First-principles data

According to r2SCAN+rVV10, the reaction O-[C3H9Si]* + Ir(MeCp)(chd) → O-Ir(chd)* + [C3H9Si]MeCp (Ir(MeCp)(chd) = (1,3-cyclohexadiene)(methylcyclopentadienyl)iridium) at a full inhibitor layer of (dimethylamino)trimethylsilane (bound by SiMe3(NMe2) + H* → SiC3H9* + C2H7N; 0.7 per nm²) on methylated amorphous SiO2 (a model of SiOCH), with 2.8 Si-CH3 and 1.4 OH per nm² (1.45 nm² cell) (remark: not checked against measurements; a higher saddle may lie on the way; one patch of a glass that a learned potential made; the slab may have a lower form) has a transition-state energy (relative to the separated reactants) of 2.75 eV and an activation barrier (from the adsorbed state) of 3.42 eV.
At the r2SCAN+rVV10 level, HfCl4 adsorbed on a full inhibitor layer of isopropanol (bound by iPrOH + OH* → C3H7O* + H2O; 5.0 per nm²) on amorphous HfO2 with 6.7 OH/nm² (A = 1.19 nm² per cell) (remark: not checked against measurements; one patch of a glass that a learned potential made) shows a molecular adsorption energy (negative if bound) of -0.45 eV.